Simulation summary

With ωB97M-V/C-PCM//B3LYP-D4, we obtain for the aqueous cleavage of the Si-N bond of Si(NH2)2F-NHSiH3 (a cluster model of silicon nitride) by HF (no further explicit waters, etchant at 1 mol/L, associative path) (remark: this method missed its lab check; the change with temperature is unreliable; probably overstates the barrier, as another protonated group would leave first; ωB97M-V's Si-N barriers are far below those from measured etch rates) a log10 of the Eyring rate per bond in s⁻¹ (80 °C, 1 mol/L of etchant) of -5.8.
Calculations on RuH* + H* -> Ru* + H₂* on ruthenium(0001) with rev-vdW-DF2 (remark: this method missed its lab check) yield an activation barrier from the separately adsorbed reactants of 0.60 eV.
With r2SCAN+rVV10, we obtain for Si substituting for Al at the coincidence interface of NiAl(110) with two sheets of graphene (most stable site, one solute atom per 1.04 nm², matched at 9:20 surface cells, rotated by 30°, graphene strained by 0.8% and -1.2%) (remark: an idealized interface, with no sites tried inside the graphene) a shortest Si-Ni distance from the solute of 2.38 Å, a shortest Si-Al distance from the solute of 2.86 Å, a Bader charge of the Si solute of 0.03 e and a Voronoi volume of the Si solute of 15.3 Å³.
With rev-vdW-DF2, we obtain for the band of the Si-O stretch of O bonded to Hf and Si (mixed with the bend of OH bonded to Hf and Si; one mode per cell) at the reacting site after the step O-HfCl3* + N2H4 → O-HfCl2(NHNH2)* + HCl (earlier: HfCl4 binds at O-H and loses Cl as HCl) on α-cristobalite SiO₂(101) with a single-silanol density of 4.9 nm⁻² (in-plane cell area of 1.6 nm²) (remark: the product may have lower forms) a mean length of the stretching bonds of 1.621 Å.